formula	symmetry	method	Re ε_r at 633 nm wavelength	imaginary dielectric function ε_2(633 nm)
BaCa2MgRh	P4/mmm	DFT-r2SCAN	-2.3	12
LaIr2Si	Cmcm	DFT-r2SCAN	6.2	20
Ca2Au2InGa3	Cm	DFT-r2SCAN	-2.7	21
AuSb2As2	C2/m	r2SCAN+rVV10	-19	33